Simulation summary

Task: estimate the HSEsol result for Fe6SiGe2 (P-62m, No. 189).
Answer: magnetization M 1.55 μ_B/atom

Task: estimate the HSE result for a neutral Te-on-Hg antisite in CsRbHgTe (F-43m) (32-atom cell, from the pure elements) (remark: doubtful: it includes the strain energy of another functional's geometry).
Answer: E_f 1.09 eV

Q: What does r²SCAN give for SrYGa4 (I-4m2)?
A: The average DOS within approximately ±0.4 eV of the Fermi level is 0.512 states/eV per atom.

Task: estimate the HSE result for Pd_Zr^× (site 2 of 2) in ZrPdAs (P63/mmc, No. 194) (36-atom supercell, elemental reference states) (remark: doubtful: it includes the strain energy of another functional's geometry).
Answer: E_f 2.29 eV

Task: estimate the r²SCAN result for Ag7Cu2(100) surface (C2/m, No. 12) (13.0 Å thick film).
Answer: average DOS within approximately ±0.2 eV of the Fermi level 0.287 states/eV per atom

Q: What does r²SCAN give for Cu2GeSTe2(100) surface (Imm2, No. 44) (6.2 Å thick film)?
A: The average DOS within approximately ±0.2 eV of the Fermi level is 0.376 states/eV per atom.

Task: estimate the GGA-PBEsol result for In substituting for Ga (5-fold site) in La2Au4ZnGa3 (P-4m2) (1 in 12).
Answer: substitution energy E_sub 0.38 eV

Q: What does r²SCAN give for V_N^× (next to 1 Al and 3 Ga) in InGa6AlN8 (F-43m, No. 216) (calculated in a cell of 32 atoms) (remark: doubtful: the moment doesn't fit the electron count, so bands are partly filled on this k-mesh)?
A: The net magnetic moment of the simulation cell (spin only) is 0.777 μB and the largest on-site spin moment is 0.117 μB.